Computed values

* tetragonal (P42/nmc) HfO2 with La on 6.25% of the cation sites and Nb on 6.25% of the cation sites, stress-free, one quasi-random Hf28La2Nb2O64 cell: hybrid DFT (HSE06) (remark: not checked against measurements; the tetragonal cell is distorted, and is tetragonal only on average) shortest pseudocubic lattice parameter 5.100 angstrom, intermediate pseudo-cubic cell parameter 5.119 angstrom, longest pseudocubic axis 5.217 angstrom
* antipolar Pbca phase of ZrO2, stress-free: DFT (LDA) shortest pseudocubic lattice parameter 4.986 angstrom, intermediate pseudo-cubic cell parameter 5.031 angstrom, longest pseudocubic axis 5.211 angstrom
* monoclinic (P21/c) HfO2 with Sc on 6.25% of the cation sites and compensating vacancies on 1.56% of the O sites, clamped to the polar phase's (001) plane at +1% biaxial strain, in its own lowest orientation, one quasi-random Hf30Sc2O63 cell: DFT (r2SCAN) (remark: not checked against measurements) shortest pseudocubic lattice parameter 5.080 angstrom, intermediate pseudo-cubic cell parameter 5.241 angstrom, longest pseudocubic axis 5.292 angstrom
* HfO2 in the tetragonal P42/nmc phase with 3.12% barium and 6.25% niobium substitution on the cation sublattice, stress-free, one quasi-random Hf29Nb2BaO64 cell: hybrid DFT (HSE06) (remark: not checked against measurements; the tetragonal cell is distorted, and is tetragonal only on average) shortest pseudocubic lattice parameter 5.098 angstrom, intermediate pseudo-cubic cell parameter 5.102 angstrom, longest pseudocubic axis 5.185 angstrom
* antipolar o-ZrO2 (Pbca) with Ge substituted at 6.25% of the cation sites, clamped to the polar phase's (111) plane at +1% biaxial strain, in its own lowest orientation, one quasi-random Zr30Ge2O64 cell: DFT (LDA) (remark: not checked against measurements) shortest pseudocubic lattice parameter 5.006 angstrom, intermediate pseudo-cubic cell parameter 5.049 angstrom, longest pseudocubic axis 5.213 angstrom
* P42/nmc HfO2 with 12.5 cation% Si layered plane by plane into adjacent cation planes normal to the polar phase's b-axis, stress-free, Hf28Si4O64 cell: DFT (LDA) (remark: not checked against measurements) shortest pseudocubic lattice parameter 4.922 angstrom, intermediate pseudo-cubic cell parameter 5.024 angstrom, longest pseudocubic axis 5.030 angstrom
* 12.5 cat.% Al-doped tetragonal (P42/nmc) HfO2 with charge-compensating vacancies on 3.12% of the oxygen sites and the dopants filling consecutive cation planes perpendicular to the c axis of the polar phase, stress-free, Hf28Al4O62 cell: DFT (r2SCAN) (remark: not checked against measurements; the tetragonal cell is distorted, and is tetragonal only on average) shortest pseudocubic lattice parameter 5.027 angstrom, intermediate pseudo-cubic cell parameter 5.069 angstrom, longest pseudocubic axis 5.212 angstrom
* antipolar Pbca phase of HfO2, clamped to the polar phase's (101) plane at -3% biaxial strain, in its own lowest orientation: DFT (LDA) (remark: not checked against measurements) shortest pseudocubic lattice parameter 4.828 angstrom, intermediate pseudo-cubic cell parameter 4.982 angstrom, longest pseudocubic axis 5.171 angstrom
* non-polar Pbcn phase of HfO2 with 9.38% of the cations replaced by Pb and 4.69% of the O sites vacant for charge compensation, stress-free, one quasi-random Hf29Pb3O61 cell: r²SCAN+rVV10 (remark: not checked against measurements) shortest pseudocubic lattice parameter 4.965 angstrom, intermediate pseudo-cubic cell parameter 5.198 angstrom, longest pseudocubic axis 5.625 angstrom
* Hf0.5Zr0.5O2 with the monoclinic P21/c structure and 6.25% cationic substitution by Ce, clamped to the polar phase's (111) plane at -1% biaxial strain, in its own lowest orientation, one quasi-random Hf15Zr15Ce2O64 cell: DFT (PBEsol) (remark: not checked against measurements; the monoclinic phase is strongly distorted) shortest pseudocubic lattice parameter 5.071 angstrom, intermediate pseudo-cubic cell parameter 5.182 angstrom, longest pseudocubic axis 5.377 angstrom
* monoclinic P21/c HfO2 with 6.25% cation-site Ca doping and 3.12% of O sites vacant for charge compensation, stress-free, one quasi-random Hf30Ca2O62 cell: hybrid DFT (HSE06) (remark: not checked against measurements) shortest pseudocubic lattice parameter 5.150 angstrom, intermediate pseudo-cubic cell parameter 5.177 angstrom, longest pseudocubic axis 5.320 angstrom
* t-phase ZrO2 (P42/nmc) with 6.25% Sc (cation-site basis) and 1.56% compensating O vacancies (O-site basis), clamped to the polar phase's (111) plane at -1% biaxial strain, in its own lowest orientation, one quasi-random Zr30Sc2O63 cell: r²SCAN+rVV10 (remark: not checked against measurements) shortest pseudocubic lattice parameter 5.069 angstrom, intermediate pseudo-cubic cell parameter 5.073 angstrom, longest pseudocubic axis 5.179 angstrom
* antipolar orthorhombic (Pbca) HfO2 with Sc on 6.25% of cation sites, compensating vacancies on 1.56% and uncompensated vacancies on 1.56% of O sites, stress-free, one quasi-random Hf30Sc2O62 cell: DFT (LDA) (remark: not checked against measurements) shortest pseudocubic lattice parameter 4.948 angstrom, intermediate pseudo-cubic cell parameter 4.999 angstrom, longest pseudocubic axis 5.169 angstrom
* HfO2 with the monoclinic P21/c structure and 6.25% cationic substitution by Ti, clamped to the polar phase's (111) plane at 0% biaxial strain, in its own lowest orientation, one quasi-random Hf30Ti2O64 cell: r²SCAN+rVV10 (remark: not checked against measurements; the monoclinic phase is strongly distorted) shortest pseudocubic lattice parameter 5.030 angstrom, intermediate pseudo-cubic cell parameter 5.145 angstrom, longest pseudocubic axis 5.378 angstrom
* monoclinic P21/c ZrO2 co-doped with Al (6.25%) and Ta (6.25%) on the cation sublattice, clamped to the polar phase's (001) plane at +2% biaxial strain, in its own lowest orientation, one quasi-random Zr28Al2Ta2O64 cell: DFT (r2SCAN) (remark: not checked against measurements) shortest pseudocubic lattice parameter 5.119 angstrom, intermediate pseudo-cubic cell parameter 5.131 angstrom, longest pseudocubic axis 5.401 angstrom
* monoclinic (P21/c) Hf0.75Zr0.25O2 with Sr on 6.25% of the cation sites and compensating vacancies on 3.12% of the O sites, stress-free, one quasi-random Hf23Zr7Sr2O62 cell: r²SCAN+rVV10 (remark: not checked against measurements) shortest pseudocubic lattice parameter 5.104 angstrom, intermediate pseudo-cubic cell parameter 5.231 angstrom, longest pseudocubic axis 5.281 angstrom